{"compound": "indium zirconium telluride (In₂ZrTe₃)", "space_group": "C2/m", "system": "(0 1 0) slab, thickness t = 12.8 Å", "method": "PET-OMat-S (machine-learned potential)", "surface formation energy [J/m^2]": 0.4}
{"compound": "palladium selenide (Pd₃Se)", "space_group": "Cmcm", "system": "(1 1 0) slab, thickness t = 4.5 Å", "method": "BLYP", "remark": "doubtful: it includes the strain energy of another functional's geometry", "surface formation energy [J/m^2]": 0.6}
{"compound": "L12 AuCu₃(3 1 1) slab", "system": "thickness t = 5.6 Å", "method": "PBEsol", "surface formation energy [J/m^2]": 1.7}
{"compound": "Y₄CN(1 1 0) slab", "space_group": "Imma", "system": "thickness t = 10.0 Å", "method": "HSE06", "remark": "doubtful: it includes the strain energy of another functional's geometry", "surface formation energy [J/m^2]": 0.9}
{"compound": "thallium zinc chloride (TlZnCl₃)", "space_group": "C2/m", "system": "(0 0 1) slab, thickness t = 19.4 Å", "method": "vdW-DF3-opt1", "remark": "doubtful: it includes the strain energy of another functional's geometry", "surface formation energy [J/m^2]": 0.1}
{"compound": "lutetium scandium oxide (LuScO₃)", "space_group": "Pnma", "system": "(0 0 1) slab, thickness t = 10.6 Å", "method": "r2SCAN", "surface formation energy [J/m^2]": 1.6}
{"compound": "YCu₄ intermetallic", "space_group": "I4/mmm", "system": "(0 0 1) slab, thickness t = 8.9 Å", "method": "HSE06", "remark": "doubtful: it includes the strain energy of another functional's geometry", "surface formation energy [J/m^2]": 1.2}
{"compound": "yttrium nickel germanide (YNiGe₂)", "space_group": "Cmcm", "system": "(1 0 0) slab, thickness t = 4.0 Å", "method": "HSE06", "remark": "doubtful: it includes the strain energy of another functional's geometry", "surface formation energy [J/m^2]": 1.3}
{"compound": "Sr₃PdSn₃Bi₂ intermetallic", "space_group": "P6̄2m", "system": "(101̄0) slab, thickness t = 21.2 Å", "method": "r2SCAN+SOC", "remark": "doubtful: it includes the strain energy of another functional's geometry", "surface formation energy [J/m^2]": 0.4}
{"compound": "CdSnAsSb(0 1 0) slab", "space_group": "Cc", "system": "thickness t = 17.9 Å", "method": "r2SCAN+D3(BJ)-ATM", "surface formation energy [J/m^2]": 0.6}
{"compound": "Ta₅W₄Zn intermetallic", "space_group": "P4/mmm", "system": "(1 0 1) slab, thickness t = 12.7 Å", "method": "HSE06", "remark": "doubtful: it includes the strain energy of another functional's geometry", "surface formation energy [J/m^2]": 3.4}
{"compound": "Ca₂RuZn₆ intermetallic", "space_group": "P3̄m1", "system": "(0001) slab, thickness t = 11.6 Å", "method": "r2SCAN", "surface formation energy [J/m^2]": 0.9}